[vdW-DF-cx] KCdN3O6 [R3]: arithmetic mean of the Voigt and Reuss shear moduli = 13.98 GPa, Young's modulus (Voigt–Reuss–Hill average) = 36.94 GPa, elastic modulus C11 = 53.18 GPa, elastic modulus C12 = 26.37 GPa, elastic modulus C13 = 27.04 GPa
[MACE-MPA-0 (machine-learned potential)] Cr-Ir compound CrIr [P4/mmm, No. 123], in the VIr lattice: arithmetic mean of the Voigt and Reuss shear moduli = 157.1 GPa, Young's modulus (Voigt–Reuss–Hill average) = 367.8 GPa, elastic modulus C11 = 393.9 GPa, elastic modulus C12 = 28.50 GPa, elastic modulus C13 = 114.6 GPa, elastic modulus C33 = 380.4 GPa
[SevenNet-l3i5 (machine-learned potential)] Ti3Mn5Co3Zn [P3m1]: arithmetic mean of the Voigt and Reuss shear moduli = 59.80 GPa, Young's modulus (Voigt–Reuss–Hill average) = 161.4 GPa, elastic modulus C11 = 276.9 GPa, elastic modulus C12 = 134.3 GPa, elastic modulus C13 = 125.6 GPa, elastic modulus C33 = 282.5 GPa
[BEEF-vdW] ordered In0.75Ga0.25P [I-42m, No. 121]: arithmetic mean of the Voigt and Reuss shear moduli = 34.69 GPa, Young's modulus (Voigt–Reuss–Hill average) = 87.59 GPa, elastic modulus C11 = 92.40 GPa, elastic modulus C12 = 45.81 GPa, elastic modulus C13 = 46.02 GPa
[PET-OMAD-S (machine-learned potential)] ordered TaZrS3Te0.5Se0.5 [Cm, No. 8]: arithmetic mean of the Voigt and Reuss shear moduli = 21.94 GPa, Young's modulus (Voigt–Reuss–Hill average) = 52.24 GPa, Voigt-Reuss-Hill Poisson ratio ν_VRH = 0.191, v_L (polycrystal) = 3.101 km/s, polycrystalline shear wave velocity = 1.917 km/s, Debye temperature Θ_D from the average sound velocity = 225.1 K
[PET-MAD-S 1.6 (machine-learned potential)] tantalum yttrium sulfide (Ta3Y2S6) [R32, No. 155]: arithmetic mean of the Voigt and Reuss shear moduli = 69.70 GPa, Young's modulus (Voigt–Reuss–Hill average) = 173.2 GPa, elastic modulus C11 = 183.6 GPa, elastic modulus C12 = 63.91 GPa, elastic modulus C13 = 74.17 GPa, elastic modulus C33 = 222.2 GPa
[PET-MAD-S 1.6 (machine-learned potential)] lanthanum zinc hafnium arsenide (LaZnHfAs3) [P21/m, No. 11]: arithmetic mean of the Voigt and Reuss shear moduli = 39.10 GPa, Young's modulus (Voigt–Reuss–Hill average) = 98.60 GPa, Voigt-Reuss-Hill Poisson ratio ν_VRH = 0.261, v_L (polycrystal) = 4.065 km/s, polycrystalline shear wave velocity = 2.312 km/s, Debye temperature Θ_D from the average sound velocity = 269.1 K
[MACE-MPA-0 (machine-learned potential)] vanadium chromium boride (VCrB4) [Pmma, No. 51]: arithmetic mean of the Voigt and Reuss shear moduli = 203.2 GPa, Young's modulus (Voigt–Reuss–Hill average) = 490.8 GPa, Voigt-Reuss-Hill Poisson ratio ν_VRH = 0.207, v_L (polycrystal) = 10.22 km/s, polycrystalline shear wave velocity = 6.212 km/s, Debye temperature Θ_D from the average sound velocity = 1036 K
[PET-OMat-S (machine-learned potential)] Be3HgS3Te [R3m, No. 160]: arithmetic mean of the Voigt and Reuss shear moduli = 18.36 GPa, Young's modulus (Voigt–Reuss–Hill average) = 48.73 GPa, elastic modulus C11 = 112.4 GPa, elastic modulus C12 = 54.55 GPa, elastic modulus C13 = 10.97 GPa, elastic modulus C33 = 71.12 GPa
[HSE06] LuSbO4 [I41/amd, No. 141], in the LuVO4 lattice: arithmetic mean of the Voigt and Reuss shear moduli = 55.85 GPa, Young's modulus (Voigt–Reuss–Hill average) = 154.1 GPa, elastic modulus C11 = 338.6 GPa, elastic modulus C12 = 101.0 GPa, elastic modulus C13 = 159.8 GPa, elastic modulus C33 = 448.0 GPa
[rev-vdW-DF2] In2S2Se [R-3m, No. 166]: arithmetic mean of the Voigt and Reuss shear moduli = 23.16 GPa, Young's modulus (Voigt–Reuss–Hill average) = 58.02 GPa, elastic modulus C11 = 110.0 GPa, elastic modulus C12 = 37.97 GPa, elastic modulus C13 = 19.12 GPa
[LDA] barium magnesium telluride (BaMgTe2) [P4/mmm, No. 123]: arithmetic mean of the Voigt and Reuss shear moduli = 19.33 GPa, Young's modulus (Voigt–Reuss–Hill average) = 49.77 GPa, elastic modulus C11 = 65.20 GPa, elastic modulus C12 = 37.98 GPa, elastic modulus C13 = 13.94 GPa, elastic modulus C33 = 89.21 GPa
[PET-OMat-S (machine-learned potential)] Ta-Mo-Co compound Ta2Mo5Co [Pmmm, No. 47]: arithmetic mean of the Voigt and Reuss shear moduli = 87.85 GPa, Young's modulus (Voigt–Reuss–Hill average) = 233.4 GPa, Voigt-Reuss-Hill Poisson ratio ν_VRH = 0.328, v_L (polycrystal) = 5.383 km/s, polycrystalline shear wave velocity = 2.721 km/s, Debye temperature Θ_D from the average sound velocity = 362.3 K
[PBEsol] InAsS3Se [P1, No. 1], in the InPS3Se lattice: arithmetic mean of the Voigt and Reuss shear moduli = 10.83 GPa, Young's modulus (Voigt–Reuss–Hill average) = 28.38 GPa, Voigt-Reuss-Hill Poisson ratio ν_VRH = 0.309, v_L (polycrystal) = 3.102 km/s, polycrystalline shear wave velocity = 1.629 km/s
[SevenNet-l3i5 (machine-learned potential)] YB6 [Pm-3m]: arithmetic mean of the Voigt and Reuss shear moduli = 48.30 GPa, Young's modulus (Voigt–Reuss–Hill average) = 132.7 GPa, elastic modulus C11 = 369.2 GPa, elastic modulus C12 = 77.32 GPa, elastic modulus C44 = 17.96 GPa, Voigt-Reuss-Hill Poisson ratio ν_VRH = 0.373 [measured: Young's modulus = 383 GPa]
[SevenNet-0 (machine-learned potential)] PbIn2SnO6 [R-3]: arithmetic mean of the Voigt and Reuss shear moduli = 36.80 GPa, Young's modulus (Voigt–Reuss–Hill average) = 96.11 GPa, elastic modulus C11 = 195.0 GPa, elastic modulus C12 = 82.77 GPa, elastic modulus C13 = 41.10 GPa, elastic modulus C33 = 92.18 GPa
[MACE-MPA-0 (machine-learned potential)] Ca-Mg-In-Al compound CaMgIn2Al [I-4m2, No. 119]: arithmetic mean of the Voigt and Reuss shear moduli = 15.44 GPa, Young's modulus (Voigt–Reuss–Hill average) = 41.25 GPa, elastic modulus C11 = 54.10 GPa, elastic modulus C12 = 37.98 GPa, elastic modulus C13 = 30.73 GPa, elastic modulus C33 = 69.32 GPa
[PET-MAD-S 1.6 (machine-learned potential)] tungsten molybdenum germanide (W4MoGe3) [I4/mcm, No. 140]: arithmetic mean of the Voigt and Reuss shear moduli = 100.3 GPa, Young's modulus (Voigt–Reuss–Hill average) = 261.2 GPa, elastic modulus C11 = 385.5 GPa, elastic modulus C12 = 144.8 GPa, elastic modulus C13 = 132.8 GPa, elastic modulus C33 = 383.1 GPa
[MACE-MPA-0 (machine-learned potential)] Rh6PdPt [Cmmm]: arithmetic mean of the Voigt and Reuss shear moduli = 119.2 GPa, Young's modulus (Voigt–Reuss–Hill average) = 309.2 GPa, Voigt-Reuss-Hill Poisson ratio ν_VRH = 0.297, v_L (polycrystal) = 5.587 km/s, polycrystalline shear wave velocity = 3.004 km/s, Debye temperature Θ_D from the average sound velocity = 410.1 K
[PET-MAD-S 1.6 (machine-learned potential)] K5AgO2Se [P4/mmm]: arithmetic mean of the Voigt and Reuss shear moduli = 7.65 GPa, Young's modulus (Voigt–Reuss–Hill average) = 20.94 GPa, elastic modulus C11 = 47.02 GPa, elastic modulus C12 = 10.92 GPa, elastic modulus C13 = 16.79 GPa, elastic modulus C33 = 60.73 GPa
[PBEsol] barium tin oxide (Ba3SnO5) [P-43m, No. 215] (remark: doubtful: the cell is unstable against strain in DFT): arithmetic mean of the Voigt and Reuss shear moduli = 9.75 GPa, Young's modulus (Voigt–Reuss–Hill average) = 27.97 GPa, elastic modulus C11 = 85.50 GPa, elastic modulus C12 = 64.83 GPa, elastic modulus C44 = 9.37 GPa, Voigt-Reuss-Hill Poisson ratio ν_VRH = 0.435
[PET-OMat-S (machine-learned potential)] rubidium scandium bismuth telluride (Rb2Sc2Bi2Te) [I4/mmm, No. 139]: arithmetic mean of the Voigt and Reuss shear moduli = 10.96 GPa, Young's modulus (Voigt–Reuss–Hill average) = 28.02 GPa, elastic modulus C11 = 71.80 GPa, elastic modulus C12 = 9.80 GPa, elastic modulus C13 = 4.50 GPa, elastic modulus C33 = 28.28 GPa
[r²SCAN] RaP2O6 [P-31m, No. 162]: arithmetic mean of the Voigt and Reuss shear moduli = 79.42 GPa, Young's modulus (Voigt–Reuss–Hill average) = 201.9 GPa, elastic modulus C11 = 341.6 GPa, elastic modulus C12 = 98.33 GPa, elastic modulus C13 = 56.28 GPa
[PET-MAD-S 1.6 (machine-learned potential)] ordered Mg0.5Cd0.5Se [Amm2, No. 38], in the MgCdTe2 lattice: arithmetic mean of the Voigt and Reuss shear moduli = 6.29 GPa, Young's modulus (Voigt–Reuss–Hill average) = 15.87 GPa, Voigt-Reuss-Hill Poisson ratio ν_VRH = 0.261, v_L (polycrystal) = 2.353 km/s, polycrystalline shear wave velocity = 1.339 km/s, Debye temperature Θ_D from the average sound velocity = 135.7 K
[EAM (force field)] Co-Cu compound Co4Cu3 [I4/mmm, No. 139], in the Co4Pt3 lattice: arithmetic mean of the Voigt and Reuss shear moduli = 29.54 GPa, Young's modulus (Voigt–Reuss–Hill average) = 80.68 GPa, elastic modulus C11 = 130.8 GPa, elastic modulus C12 = 63.80 GPa, elastic modulus C13 = 101.9 GPa, elastic modulus C33 = 134.6 GPa
[r²SCAN] CaIn2SnO6 [R-3]: arithmetic mean of the Voigt and Reuss shear moduli = 57.47 GPa, Young's modulus (Voigt–Reuss–Hill average) = 145.2 GPa, elastic modulus C11 = 265.4 GPa, elastic modulus C12 = 101.5 GPa, elastic modulus C13 = 44.04 GPa
[MACE-MPA-0 (machine-learned potential)] Mg4CdHgS6 [P1]: arithmetic mean of the Voigt and Reuss shear moduli = 17.70 GPa, Young's modulus (Voigt–Reuss–Hill average) = 47.86 GPa, Voigt-Reuss-Hill Poisson ratio ν_VRH = 0.352, v_L (polycrystal) = 4.755 km/s, polycrystalline shear wave velocity = 2.271 km/s, Debye temperature Θ_D from the average sound velocity = 262.5 K
[MACE-MPA-0 (machine-learned potential)] lithium scandium lead oxide (LiScPb2O6) [R3, No. 146]: arithmetic mean of the Voigt and Reuss shear moduli = 51.55 GPa, Young's modulus (Voigt–Reuss–Hill average) = 129.6 GPa, elastic modulus C11 = 164.7 GPa, elastic modulus C12 = 62.59 GPa, elastic modulus C13 = 47.92 GPa, elastic modulus C33 = 156.0 GPa
[MACE-MPA-0+D3(BJ) (machine-learned potential)] Mg2SO4 [P2/c, No. 13]: arithmetic mean of the Voigt and Reuss shear moduli = 25.21 GPa, Young's modulus (Voigt–Reuss–Hill average) = 63.48 GPa, Voigt-Reuss-Hill Poisson ratio ν_VRH = 0.259, v_L (polycrystal) = 5.746 km/s, polycrystalline shear wave velocity = 3.277 km/s, Debye temperature Θ_D from the average sound velocity = 443.4 K
[MACE-MPA-0 (machine-learned potential)] hafnium niobium vanadium nitride (HfNb5VN7) [I4mm, No. 107]: arithmetic mean of the Voigt and Reuss shear moduli = 99.10 GPa, Young's modulus (Voigt–Reuss–Hill average) = 267.2 GPa, elastic modulus C11 = 443.2 GPa, elastic modulus C12 = 289.9 GPa, elastic modulus C13 = 186.1 GPa, elastic modulus C33 = 445.6 GPa
[MACE-MPA-0 (machine-learned potential)] HfGeSi2O8 [Pm, No. 6]: arithmetic mean of the Voigt and Reuss shear moduli = 146.6 GPa, Young's modulus (Voigt–Reuss–Hill average) = 365.1 GPa, Voigt-Reuss-Hill Poisson ratio ν_VRH = 0.245, v_L (polycrystal) = 8.280 km/s, polycrystalline shear wave velocity = 4.811 km/s, Debye temperature Θ_D from the average sound velocity = 750.1 K
[PET-MAD-S 1.6 (machine-learned potential)] KSn2As2 [R-3m]: arithmetic mean of the Voigt and Reuss shear moduli = 18.14 GPa, Young's modulus (Voigt–Reuss–Hill average) = 46.69 GPa, elastic modulus C11 = 68.46 GPa, elastic modulus C12 = 32.43 GPa, elastic modulus C13 = 17.52 GPa, elastic modulus C33 = 60.41 GPa